trigonal ordered Si0.5Ge0.5 (No. 156), +0.75% biaxial strain parallel to (0001) by r²SCAN0 -> theoretical minimum direct energy gap 2.365 eV
wurtzite MgTe (P63mc), at 1.5 GPa by DFT (PBE) -> total (electronic + ionic) dielectric constant 8; vs measured: MgTe (β, wurtzite, P63mc) at ambient pressure: static permittivity = 6.1
hexagonal MoSiC2 (No. 186), +2% biaxial strain parallel to (0001) by r2SCAN meta-GGA (remark: doubtful) -> near-Fermi-level density of states (DOS, window half-width ≈ 0.2 eV) 0.307 states/eV per atom
hexagonal Nb5N6 (No. 193), +2% biaxial strain in (11-20), no Poisson relaxation by DFT (PBEsol) -> near-Fermi-level density of states (DOS, window half-width ≈ 0.4 eV) 0.299 states/eV per atom, E_strained − E_unstrained 17.75 meV/atom, half-trace of the in-plane stress tensor (compression negative) 12.83 GPa